Calculated properties

At the PBE0-D3(BJ)//ωB97X-D3(BJ) level, the gas-phase dissociative electron attachment e⁻ + Ru(iPrCp)2 → Ru(iPrCp) + iPrCp⁻ (remark: not checked against measurements) shows a 0 K thermochemical threshold energy of 4.26 eV.

According to rev-vdW-DF2, an ordered monolayer of C6H6O (R-OH → RO* + ½ H2, R = phenyl) on bare Cu(111) substrate (3.64 molecules per nm², 1 per cell) (remark: this kind of calculation missed its lab check; such tilts were far too large) has a cant angle of the chains from the surface normal of 41 °.

At the DFT-r2SCAN level, an O atom (bonded to 2 Ga and 2 Zn; 2.82 Å from the defect) at interstitial H (charge +1; as a hydroxyl; nearest metals Zn at 2.2 Å, Ga at 2.4 Å, Zn at 2.4 Å, In at 2.6 Å and In at 2.8 Å) in a-In–Ga–Zn–O with cation ratio In:Ga:Zn = 2:1:1 (remark: such values missed their lab check; a learned potential made the glass; the sign means little, as η is near 1) shows a C_Q (e²qQ/h) of ¹⁷O of 2.35 MHz and a ηQ of 0.92.

At the r²SCAN ΔSCF on r²SCAN+rVV10 geometries level, a surface O atom (bonded to 3 Ti; 0.6 Å below the surface's top heavy atom; one of 6 alike) of bare anatase TiO2(101) shows an O 1s ionization potential (IP, relative to vacuum, aligned to one experimental line) of 535.92 eV, an O 1s relative binding energy (substrate line set to zero) of 0.34 eV, an O 1s initial-state shift vs. the substrate line of 0.06 eV and an O 1s core-level shift from the substrate line (final-state part only) of 0.28 eV.

According to DFT (LDA), Pca2₁ HfO₂:N (3.12% anion-site substitution, 1.56% of O sites vacant for charge compensation) (stress-free, Hf32O61N2 cell, single domain, axis 1 the long one and 3 along the polarization as counted from fluorite) (remark: not checked against measurements) has a piezoelectric tensor component e33 of -1.17 C/m², a piezoelectric tensor component e31 of -1.07 C/m², a piezoelectric tensor component e32 of -1.21 C/m², a piezoelectric tensor component e15 of -0.11 C/m² and a piezoelectric tensor component e24 of 0.69 C/m².

According to r²SCAN+rVV10, TiO₂ in the rutile structure with Al on 2 of the Ti sites and 1 O site left vacant in 8 formula units (lowest arrangement found, (101) film at +2% biaxial strain, space group P1, the ideal rutile cell's axes) (remark: not checked against measurements; the cell is polar, so this may be a frozen ferroelectric's response; undoped rutile TiO2 comes out much too soft; includes local shifts around the defects) has an ionic polarization calculated from formal charges of 15.3 μC cm⁻².

According to r²SCAN+rVV10, BF3 adsorbed on bare CoSi2(111), ending in a Si-Co-Si trilayer (coverage 0.91 per nm², intact) (remark: not checked against measurements; at best metastable, as a reacted form is lower in r2SCAN+rVV10) has an E_ads (negative for stable adsorption) of -0.25 eV.

At the DFT-r2SCAN level, interstitial As in ferroelectric LiTaO3 [R3c] shows a r_min(As–O), charge state q = +5 of 1.84 angstrom, a r_min(As–O), charge state q = -1 of 2.00 angstrom and a r_min(As–Li), charge state q = -3 of 2.28 angstrom.